First-principles data

| compound | case | method | remark | result |
|---|---|---|---|---|
| interstitial H near the Si3N4/Al0.25Ga0.75N interfaces on both polar faces | 0.1 Å into the amorphous Si3N4 from interface 2, the N face, (000-1), of Al0.25Ga0.75N against Si3N4, bonded to 1 N at charge +1, bonded to 1 Si at charge -1 | HSE06 | one site in one model; one charge is only metastable; the H stays a proton, with its electrons on the stack's own atoms; this method missed its lab check | thermodynamic charge-state transition energy (+1/0) from the valence band top of Al0.25Ga0.75N 5.13 eV; depth of the (+1/0) level below the Al0.25Ga0.75N conduction band minimum -1.40 eV; (+1/0) charge transition level above the a-Si3N4 VBM 4.63 eV; conduction band minimum of amorphous Si3N4 minus the (+1/0) charge transition level -0.18 eV |
| CH2CH2OH on the methylcyclopentadienyl-modified Ir(111) slab (initial MeCp surface density 1.9 per nm²) | 1.61 nm² cell | rev-vdW-DF2 | - | d_min(C–Ir), adsorbate C to surface Ir 2.12 Å; d_min(O–Ir), adsorbate O to surface Ir 2.30 Å; longest C-H bond length in the adsorbate 1.11 Å; C-C bond length of the adsorbed species 1.51 Å; length of the C–O bond in the adsorbed state 1.46 Å; length of the O–H bond in the adsorbed state 0.99 Å |
| DB_Si (back-bonded to 1 Ge + 1 O + 1 Si) in the near-interface region of SiO2/Si0.5Ge0.5(001) with Si0.5Ge0.5 strained in plane to Si | 0.7 Å into the Si0.5Ge0.5 from interface 2, total charge 0, reaction: Si-H + H′2 → Si-H′ + HH′ | HISS | one path at one site in one model; the products have a lower arrangement; the same calculation in HSE06 missed its lab check | ΔE of the final state (reference: passivated site alone at q = 0 and free H2) 0.85 eV |
| nitrogen on the silicon site near the Si3N4/silicon(001) interface | 2.1 Å into the Si from interface 1 | HSE06 | one site in one model; shallow levels aren't counted; includes a wider rearrangement of the stack | stable charge state q for E_F = E_V (Si) 1 e; stable charge q with the Fermi energy at the bottom of the Si conduction band -1 e |
| amorphous In-Ga-Zn oxide (In:Ga:Zn = 1:2:1) | Ga atom (bonded to 4 O; 3.98 Å from the defect) at an O vacancy holding one H (charge -1; as H on metal; the missing O was bonded to 1 In and 2 Ga; nearest metals Ga at 1.9 Å, In at 2.0 Å, Ga at 2.5 Å, Zn at 2.7 Å and In at 3.1 Å) | LAK on r²SCAN geometries | such values missed their lab check; a learned potential made the glass; metals trap two of the electrons, and in HSE06 such forms are almost never as stable as charge +1; includes a lasting rearrangement of the glass | ⁷¹Ga quadrupole coupling C_Q (eQV_zz/h) -11.9 MHz |
| vapor-phase conversion of MoI4 to Mo(CH3CH(CH3)O)I3 by protonolysis with CH3CH(CH3)OH (byproduct HI) | - | ωB97X-D3(BJ) | - | length of the reacting Mo–I bond in the first reactant 2.53 Å; Mayer bond order (MBO) of the reactive Mo–I bond in the first reactant 1.28; q_Hirshfeld(Mo) in the first reactant 0.34 e; r(H-O) for the reacting bond of reactant 2 0.96 Å; Mayer bond index for the H-O bond that reacts in the second reactant 0.98 |
| C occupying a subsurface interstitial site under ferromagnetic Ni(111) | 2.1 C atoms/nm², most stable site up to 2.15 Å deep | RPBE on rescaled rev-vdW-DF2 geometries | the same calculation in rev-vdW-DF2 missed its lab check on pure metals | C absorption energy relative to CH4(g) − 2 H2(g) (negative if exothermic) 1.88 eV; energy with respect to surface-adsorbed C -0.47 eV |
| HfAl2O5 in the amorphous state | reaction Hf-O + H2 → Hf-H + H-O of one molecule with one Hf-O bond, at one 2.07 Å bond picked for a low product, with the attacked Hf bonded to 7 O, and the leaving O to 2 Al and 1 Hf at angles of 103° and 104° to the bond, at the transition state | r²SCAN+rVV10 | a learned potential made the glass; the attacked bond doesn't fully break; a higher saddle may lie on the way | d(Hf–O) between the attacked and leaving atoms 2.31 Å; distance between the attacked Hf and the attacking H of the molecule 1.88 Å; attacking hydrogen–transferred hydrogen separation 1.53 Å; O(leaving)–H(transferred) distance 1.00 Å |